First-principles data

crystal  space group  functional  result
cubic Laves phase LaNi₂  -  r2SCAN  states at the Fermi level 0.50 per eV per atom
LaRh2P  Cmcm  r2SCAN  reflectance (450 nm) 48 %; reflectance (550 nm) 46 %; reflectance (633 nm) 51 %; reflectance (650 nm) 52 %
Y₁₂Co₆Pb  Im3̄  r2SCAN  volume 24.3 Å³/atom
Ti₂MoFe₅B₂  P4/mbm  r2SCAN  permittivity at 633 nm (ε1) 19; permittivity at 633 nm (ε2) 44
Hf4Ni3P8  P-4m2  r2SCAN  unscreened plasma energy of free electrons 4.07 eV; least unscreened plasma energy over polarisations 1.77 eV; lowest plasmon 20.44 eV; plasmonic quality −ε1/ε2 at 633 nm 0.07; sunlight absorbed by an opaque piece 41 %; daylight through a 10 nm film 25 %
Y₆Ge₃TeSe₂  C2/m  r2SCAN+rVV10  energy of formation -1.56 eV/atom
Ca₅Rh₂  C2/c  r2SCAN  mean Bader charge (Ca) 1.17 e; mean Bader charge (Rh) -2.92 e
Li₃MnN₂  Cmcm  r2SCAN  energy of formation -0.56 eV/atom